Simulation summary

c-hafnium(IV) oxide, under an applied pressure of 9 GPa / GW (G0W0 from PBEsol) / theoretical band gap 5.4 eV; vs measured: HfO2 (phase not stated) at ambient pressure: band gap 5.68 eV (approximate value)
ordered Sc0.75In0.25N (C2/c, monoclinic) / LDA / theoretical band gap 1.0 eV